When PtMn₂Cr (Fm3̄m, no. 225) is calculated with HSE06 (remark: doubtful: the cells may be in different spin or electronic states, so their differences needn't come from the stated change), the magnetic moment is 3.22 Bohr magnetons per atom.
We ran LDA+U on CrInBF₆ (P1, no. 1) (magnetic ordering: UUD) and found that its magnetic moment is 0.15 Bohr magnetons per atom.
When Co₄Sc₅Si (P4/mmm, no. 123) is calculated with r²SCAN, the formation energy per atom is -0.41 eV/atom.
When GaB₄As₃PSb (P1, no. 1) is calculated with LAK, the calculated lowest direct band-gap energy E_dir is 2.247 eV.
When TiMnIrSn (F-43m) is calculated with BLYP, the Poisson's ratio (Voigt–Reuss–Hill average) is 0.308, the speed of sound (longitudinal, polycrystalline) is 5.093 km/s, the polycrystalline transverse sound velocity is 2.684 km/s and the θ_D from elastic constants is 355.1 K.
We ran WC on InScNa₂Cl₆ (R3, no. 146) (ordering with R3 symmetry, 50% of pairs unlike) (remark: doubtful: it includes the strain energy of another functional's geometry) and found that its formation energy per atom is -1.86 eV/atom.
When ScCo2Sn (Pm-3m) is calculated with r²SCAN (remark: doubtful), the compression modulus is 124 GPa.
We ran rev-vdW-DF2 on Al₂Ga₆Se₅S₃ (P3m1, no. 156) (+3% biaxial strain in (0001), no Poisson relaxation) and found that its hole effective mass (harmonic mean over directions) is 0.340 m₀, its energy difference ΔE with respect to the unstrained lattice is 14.60 meV atom⁻¹ and its mean in-plane stress σ_∥ (positive = tensile) is 3.215 GPa.
When SrIn4Ge3 (P4/mmm) is calculated with r²SCAN, the cell volume per atom is 25.9 Å^3/atom.
When Ni₂Ru₄Ti₂B (I4/mmm, no. 139) is calculated with PBEsol, the lowest optical-branch frequency at the BZ center (negative for an imaginary mode) is 92.05 cm-1.
When La₈P₄Se₂S (C2/m, no. 12) (uniaxial [010] strain of -2.4%, laterally clamped) is calculated with r²SCAN, the ⟨d_NN⟩ is 2.937 Å, the shortest La–neighbor distance in the first coordination shell is 2.927 Å and the longest La bond length in the first coordination shell is 3.040 Å.
We ran r2SCAN+rVV10 on GeScSbTe₄ (Cm, no. 8) and found that its cell volume per atom is 30.8 Å^3/atom.
We ran SG4 on AuInSc₂Se₄ (P2/m, no. 10) and found that its formation energy per atom is -0.95 eV/atom.
When Zn₂Pb₃S₅ (I4/mmm, no. 139) is calculated with LDA, the calculated lowest direct band-gap energy E_dir is 0.342 eV.
We ran vdW-DF-cx on 1T''-VTe2 (C2/m) (+1% biaxial strain in the (010) plane) and found that its electronic density of states near the Fermi level (within about 0.2 eV) is 0.614 states/eV per atom.
We ran PET-OMAD-S (machine-learned potential) on ZnPbSSe (P2/m, no. 10) (remark: without LO-TO splitting) and found that its ω_max(Γ) is 260 cm-1.
We ran r2SCAN50 on C40 chromium disilicide (uniaxial [112̄0] strain of +2%, laterally clamped) and found that its calculated lowest direct band-gap energy E_dir is 4.367 eV. Experiment gives unstrained CrSi2 (P6222) a smallest direct gap of 0.67 eV (optical absorption).
When AlV₃ (Cmcm, no. 63) is calculated with SOGGA, the electronic density of states near the Fermi level (within about 0.2 eV) is 0.750 states/eV per atom and the total energy with respect to the P63/mmc structure is -99.16 meV atom⁻¹.
When Pt₂Co₃Si₅ (P4/mmm, no. 123) is calculated with PBEsol, the cell volume per atom is 11.9 Å^3/atom.
We ran optB86b-vdW on AlIrNbLi (F4̄3m, no. 216) and found that its speed of sound (longitudinal, polycrystalline) is 5.745 km/s, its polycrystalline transverse sound velocity is 3.211 km/s and its θ_D from elastic constants is 435.8 K.
We ran WC on RuAuP (F-43m) and found that its electronic density of states near the Fermi level (within about 0.2 eV) is 0.580 states/eV per atom and its mean magnitude of the group velocity on the Fermi surface is 4.486 10⁵ m/s.
When Li₄Rb₃KTe₄ (I4mm, no. 107) (under biaxial strain of -1% in the (001) plane) is calculated with HSE06, the calculated band gap E_g is 3.11 eV.
When HgZn4S2Te3 (Cm) (-1.5% biaxial strain in the (001) plane) is calculated with HSE06, the calculated lowest direct band-gap energy E_dir is 1.476 eV, the energy difference ΔE with respect to the unstrained lattice is 3.460 meV atom⁻¹ and the mean in-plane stress σ_∥ (positive = tensile) is -1.304 GPa.
We ran r²SCAN on Mn₄V₃Ge (R3̄m, no. 166) (remark: doubtful) and found that its theoretical density is 6.791 g/cm³, its ⟨d_NN⟩ is 2.577 Å, its cell parameter a is 4.246 Å, its unit-cell parameter c is 20.92 Å and its mean Ge-site bond distance (CN = 14) is 2.775 Å.
We ran r²SCAN on Pt₂SrSbGe (P4/nmm, no. 129) and found that its electronic density of states near the Fermi level (within about 0.2 eV) is 0.442 states/eV per atom.
When RbGeBi (P6₃mc, no. 186) (under +1.8% shear between [11̄00] and [0001]) is calculated with r²SCAN, the ⟨d_NN⟩ is 3.070 Å, the shortest Rb–neighbor distance in the first coordination shell is 3.540 Å and the longest Rb bond length in the first coordination shell is 4.314 Å.
When C₆H₄BBrO₂ (C2/c, no. 15) is calculated with r2SCAN+D3(BJ), the CBM effective mass is 1.65 m₀.
When NiSrSO₆ (P312, no. 149) is calculated with evGW0@r2SCAN, the calculated band gap E_g is 3.23 eV.
When AlPd₆Ta (P4/mmm, no. 123) is calculated with PET-OMat-S (machine-learned potential), the Hill shear modulus is 80.84 GPa, the E_Hill is 209.4 GPa, the single-crystal elastic constant C11 is 260.2 GPa, the single-crystal elastic constant C12 is 125.5 GPa, the single-crystal elastic constant C13 is 131.3 GPa and the single-crystal elastic constant C33 is 239.4 GPa.
When MoV₂O₈ (P1, no. 1) (P1 ordering) is calculated with PBEsol, the hole effective mass (harmonic mean over directions) is 1.965 m₀.
When V4C2AsSe (P-6m2) is calculated with r2SCAN+rVV10, the formation energy per atom is -0.68 eV/atom.
When PbSiP₂ (P3m1, no. 156) (under biaxial strain of -4.5% in the (0001) plane) is calculated with rev-vdW-DF2, the cell parameter a is 3.581 Å, the unit-cell parameter c is 8.662 Å, the theoretical density is 5.132 g/cm³, the ⟨d_NN⟩ is 2.346 Å, the shortest Pb–neighbor distance in the first coordination shell is 2.640 Å and the longest Pb bond length in the first coordination shell is 2.640 Å.